First-principles data

compound & space group & case & functional & remark & result \\
\hline
α-Al$_2$O$_3$ & R$\bar{3}$c, rhombohedral & W interstitial ($\mathrm{W_{i}}$), net spin 2 μB at charge +2 and 1 μB at charge +1 & r2SCAN + one-dimensional multiphonon theory with HSE06 coupling & from an extrapolated curve; other routes probably dominate; depends on where the coupling is taken; such values missed their lab check badly, and real capture can be far faster & electron capture cross section by direct multiphonon emission at 300 K for the defect in charge state +2 9.8e-18 cm² \\
diamond cubic Si & - & Ga-Au pair (GaSi–AuSi), net spin 2 μB at charge 0 and 1 μB at charge -1 & r2SCAN + one-dimensional multiphonon theory with HSE06 coupling & the spin is unsure; from an extrapolated curve; other routes probably dominate; such values missed their lab check badly, and real capture can be far faster & electron capture cross section by direct multiphonon emission at 300 K for the defect in charge state 0 5.1e-19 cm² \\
beta-Si3N4 & P63/m & interstitial H next to interstitial H, net spin 0 μB at charge +2 and 1 μB at charge +1 & HISS + one-dimensional multiphonon theory with HSE06 coupling & one charge is never the lowest (negative U); the pair isn't bound at some charges; one vibration describes it poorly; such values missed their lab check badly, and real capture can be far faster & direct MPE hole capture cross section at 300 K (initial charge +1) 2.7e-20 cm² \\
tetragonal SrTiO3 & I4/mcm & Pd on Ti's site, net spin 0 μB at charge 0 and 1 μB at charge -1 & DD-r2SCAN + one-dimensional multiphonon theory with HSE06 coupling & depends on the cell's size; may include a distortion of the host itself; other routes probably dominate; such values missed their lab check badly, and real capture can be far faster & direct MPE hole capture cross section at 300 K (initial charge -1) 8.4e-20 cm² \\
baddeleyite-type HfO$_2$ & - & Cu-Sc pair ($\mathrm{Cu_{i}}$–$\mathrm{Sc_{Hf}}$), net spin 1 μB at charge +1 and 0 μB at charge 0 & HSE06 + one-dimensional multiphonon theory & other routes probably dominate; depends on where the coupling is taken; such values missed their lab check badly, and real capture can be far faster & electron capture cross section by direct multiphonon emission at 300 K for the defect in charge state +1 5.3e-20 cm²; electron capture cross section by direct multiphonon emission at 150 K for the defect in charge state +1 1.5e-20 cm²; electron capture cross section by direct multiphonon emission at 450 K for the defect in charge state +1 2.6e-19 cm²; electron capture coefficient C$_n$ at 300 K by direct multiphonon capture, initial charge state +1 5e-13 cm³/s; local Arrhenius activation energy of the electron-capture cross-section σ$_n$ at about 300 K, trap charge +1 before capture 0.08 eV \\
w-AlN & - & Al-on-N antisite defect (AlN), net spin 2 μB at charge 0 and 1 μB at charge -1 & HSE06 + one-dimensional multiphonon theory & from an extrapolated curve; depends on where the coupling is taken; such values missed their lab check badly, and real capture can be far faster & electron capture cross section by direct multiphonon emission at 300 K for the defect in charge state 0 2.1e-19 cm²; electron capture cross section by direct multiphonon emission at 150 K for the defect in charge state 0 1.5e-19 cm²; electron capture cross section by direct multiphonon emission at 450 K for the defect in charge state 0 3.7e-19 cm²; electron capture coefficient C$_n$ at 300 K by direct multiphonon capture, initial charge state 0 4.4e-12 cm³/s; local Arrhenius activation energy of the electron-capture cross-section σ$_n$ at about 300 K, trap charge 0 before capture 0.03 eV \\
monoclinic ZrO2 & P21/c & Ag on Zr's site, net spin 1 μB at charge -2 and 0 μB at charge -3 & HISS + one-dimensional multiphonon theory with HSE06 coupling & such values missed their lab check badly, and real capture can be far faster & electron capture cross section by direct multiphonon emission at 300 K for the defect in charge state -2 6.3e-24 cm² \\
HfZrO4 & Pc & S on O's site, on the O site with 1 Hf + 2 Zr neighbours at a mean 2.11 Å, net spin 0 μB at charge 0 and 1 μB at charge -1, in a metastable form at charge 0 & DD-r2SCAN + one-dimensional multiphonon theory with HSE06 coupling & from an extrapolated curve; near or past the s-wave limit, so it only shows fast capture; such values missed their lab check badly, and real capture can be far faster & electron capture cross section by direct multiphonon emission at 300 K for the defect in charge state 0 8.9e-14 cm² \\